Simulation summary

Compound, Symmetry, System, Theory, Result
orthorhombic GeSbS, "Pnna, No. 52", conduction electrons, HSE06 with spin–orbit coupling, Seebeck coefficient at 600 K and a carrier concentration of 1e+18 cm⁻³ -635 uV/K; Seebeck coefficient at 600 K and a carrier concentration of 1e+19 cm⁻³ -437 uV/K; Seebeck coefficient at 600 K and a carrier concentration of 1e+20 cm⁻³ -247 uV/K; Seebeck coefficient at 600 K and a carrier concentration of 1e+21 cm⁻³ -88 uV/K
orthorhombic Ca2NbO3N, "Cmc21, No. 36", positive charge carriers (holes), HSE06 with spin–orbit coupling, Seebeck coefficient at 600 K and a carrier concentration of 1e+18 cm⁻³ 843 uV/K; Seebeck coefficient at 600 K and a carrier concentration of 1e+19 cm⁻³ 645 uV/K; Seebeck coefficient at 600 K and a carrier concentration of 1e+20 cm⁻³ 447 uV/K; Seebeck coefficient at 600 K and a carrier concentration of 1e+21 cm⁻³ 250 uV/K
tetragonal Sr5Bi2O2, "P4/mmm, No. 123", conduction electrons, HSE06 with spin–orbit coupling, Seebeck coefficient at 600 K and a carrier concentration of 1e+18 cm⁻³ -431 uV/K; Seebeck coefficient at 600 K and a carrier concentration of 1e+19 cm⁻³ -239 uV/K; Seebeck coefficient at 600 K and a carrier concentration of 1e+20 cm⁻³ -84 uV/K
monoclinic scandium tantalate, "P21/c, No. 14", conduction electrons, HSE06 with spin–orbit coupling, Seebeck coefficient at 600 K and a carrier concentration of 1e+18 cm⁻³ -613 uV/K; Seebeck coefficient at 600 K and a carrier concentration of 1e+19 cm⁻³ -415 uV/K; Seebeck coefficient at 600 K and a carrier concentration of 1e+20 cm⁻³ -225 uV/K; Seebeck coefficient at 600 K and a carrier concentration of 1e+21 cm⁻³ -62 uV/K